Simulation summary

Formula & Case & Method & Remark & Result \\
\hline
interstitial H near the interface of amorphous La2O3 on amorphous SiO2 & 1.8 Å into the amorphous La2O3 from interface 2, bonded to 1 O at charge +1, bonded to 3 La at charge -1 & HSE06 & one site in one model; a metastable level; includes a wider rearrangement of the stack; the H stays a proton, with its electrons on the stack's own atoms; not converged with the cell's size; this method missed its lab check & transition level above valence band of amorphous La2O3 (+1/0) 4.08 eV; transition level below conduction band of amorphous La2O3 (+1/0) 0.65 eV; transition level above valence band of amorphous SiO2 (+1/0) 6.21 eV; transition level below conduction band of amorphous SiO2 (+1/0) 1.26 eV \\
O-vacancy defect near the interface of an amorphous La2O3 film on amorphous HfO2 & 0.5 Å into the amorphous La2O3 from interface 1, at a site bonded to 1 Hf + 3 La & HISS & one site in one model; a lower structure may be missing; the same calculation in HSE06 missed its lab check & transition level above valence band of amorphous La2O3 (+2/+1) 3.81 eV \\